DFT results

| Formula | Space group | Functional | Remark | E_mix (ref. Ge2Sc2Te5 and Sn2Sc2Te5, both Cm) [meV per atom] |
|---|---|---|---|---|
| SnGeSc2Te5 | Cm | DFT-PBEsol | doubtful: it includes the strain energy of another functional's geometry | 4.593 |